Calculated properties

Within PBEsol, As2 B5 N3 [#44] is found to have an atomic volume of 8.6 Å³/atom.

ordered In₀.₂Ga₀.₈N [#82] was studied in PBEsol, where its hole eff. mass (directional harmonic avg.) equals 0.283 m₀, its Hill shear modulus equals 91.81 GPa, its modulus of elasticity (Hill average) equals 234.6 GPa, its elastic constant C11 equals 275.0 GPa and its elastic constant C12 equals 111.3 GPa.